Simulation summary

Within PBEsol, W-site Au at an edge dislocation with b ∥ ⟨100⟩ in W in #229 (b = ⟨100⟩, line direction ⟨011⟩, slip plane (011), defect spacing of 8.9 Å along the line) is found to have a shortest interatomic distance to Au at the core of 2.63 Å, a net charge of Au at the dislocation core from Löwdin population analysis of 0.54 e, a distance from the dislocation core center to the most stable site of 1.6 Å and a Voronoi excess volume of its most favourable core site before segregation of 24.5 %.